DFT results

Task: estimate the r2SCAN+rVV10//rev-vdW-DF2 result for AlH(CH3)Cl* dissociation into AlHCl* and CH3* on the Al/Ru-terminated RuAl(110) surface (remark: this method puts whole depositions too far uphill; the slab's lower magnetic state isn't used).
Answer: ΔEr (each adsorbed species calculated separately) -0.23 eV

Task: estimate the PW6B95-D3(BJ)//ωB97X-D3(BJ) result for the gas-phase reaction HfI4 + cyclo[OSiH2OSiH2OSiH2OSiH2] → Hf(OSiH2OSiH2OSiH2OSiH2I)I3 (second reactant: a molecular model of a siloxane ring of four Si; surface modeled: silica) (remark: not checked against measurements; the new group bends back onto the metal, which a surface may not allow).
Answer: heat of reaction ΔH at 298 K -33.2 kJ/mol